First-principles data

Crystal & Symmetry & Method & Result \\
\hline
NaLa(SO₄)₂·H₂O & #152 & HSE06 & calculated minimum direct energy gap 7.74 eV; calculated electronic band gap Eg with SOC included 7.67 eV \\
C₂₀H₂₀O₆ & #2 & HSE06 & calculated minimum direct energy gap 4.63 eV; calculated electronic band gap Eg with SOC included 4.60 eV \\
Cd4Al6O12Te & I-43m & HSE06 & calculated minimum direct energy gap 3.89 eV; calculated electronic band gap Eg with SOC included 3.72 eV; calculated minimum direct band gap with spin-orbit coupling 3.73 eV \\
Ti₂Sr₅N₆ & #2 & HSE06 & calculated minimum direct energy gap 2.73 eV; calculated electronic band gap Eg with SOC included 2.42 eV \\